Calculated properties

Crystal & Functional & Remark & 0 K bond dissociation energy [eV] \\
\hline
gas-phase dissociation MoO2Cl2(OMe2) → MoO2Cl2 + Me2O & PBE0-D3(BJ)//ωB97X-D3(BJ) & not checked against measurements & 0.41 \\